Computed values

surface-hydroxylated α-Al2O3(0001) with bridge-bonded OH at an areal density of 15.3 nm⁻², band of the Si-O stretch of O bonded to two Al and Si (mixed with the bend of OH bonded to two Al; skeletal bend at Si bonded to three C and O; one mode per cell) at the reacting site before the step O-SiMe3* + AlMe3 → O-AlMe2* + SiMe4 (earlier: SiMe3(NMe2) binds at O-H and loses NMe2 as HNMe2), 1.4 nm² per periodic cell / PBEsol (remark: not checked against measurements) / per-cell infrared absorption intensity for light polarized normal to the surface 95 km/mol